Computed values

Formula; Space group; System; Functional; Remark; Result
I₆MgNaSb; P312; -; DFT (r2SCAN); without LO-TO splitting; ω_max(Γ) 207 cm⁻¹
tetrabromomethane; I4̄2m; -; rVV10; -; average electron effective mass 1.10 m_e
C2H4P4; Cc; -; rVV10; -; cell volume per atom 16 Å³/atom
Zr3SSe3Te2; P3m1; +1.2% biaxial strain in the (0001) plane; DFT (LDA); -; calculated electronic band gap 0.0 eV